Calculated properties

compound & symmetry & functional & reflectance at 450 nm [%] & reflectance at 550 nm [%] & reflectance at 633 nm [%] & reflectance at 650 nm [%] \\
\hline
Ca$_2$Pt$_3$ & Cmce, orthorhombic & r2SCAN & 47 & 47 & 46 & 47 \\
Y$_5$Sc$_4$In$_4$ & I4/m, tetragonal & r2SCAN & 46 & 51 & 57 & 58 \\
TiMnB & P$\bar{6}$2m, hexagonal & r2SCAN & 49 & 47 & 55 & 55 \\
SrRu2IrGa4 & R-3m & r2SCAN & 43 & 46 & 46 & 47 \\
Cu$_3$MgTe$_4$ & P$\bar{4}$3m, cubic & r2SCAN & 9 & 16 & 60 & 66 \\
Ba3Au2Al7 & R-3m & r2SCAN & 57 & 58 & 60 & 61 \\
IrAgZn$_4$ & C2/m, monoclinic & r2SCAN & 51 & 50 & 61 & 62 \\
SrRh6Sb3As & P-6m2 & r2SCAN & 49 & 52 & 51 & 50 \\
Y$_6$Sb$_2$Te$_3$Se & C2/m, monoclinic & r²SCAN+rVV10 & 29 & 23 & 21 & 21 \\
SrCoNi & Imma, orthorhombic & r2SCAN & 50 & 56 & 59 & 59 \\
NbRhGa & P$\bar{6}$m2, hexagonal & r2SCAN & 59 & 59 & 60 & 60 \\
Sr$_2$Au$_3$InGa$_4$ & P$\bar{4}$m2, tetragonal & r2SCAN & 53 & 66 & 59 & 58 \\
PdPt$_6$Zn$_2$ & C2/m, monoclinic & r2SCAN & 58 & 63 & 67 & 68 \\
Ca$_5$Au$_4$Zn & P4/mmm, tetragonal & r2SCAN & 44 & 41 & 69 & 72 \\
Ir2GaAl & Fm-3m & r2SCAN & 41 & 43 & 47 & 47 \\
Ba$_2$Au$_3$ZnGa$_4$ & P$\bar{4}$m2, tetragonal & r2SCAN & 59 & 65 & 65 & 65 \\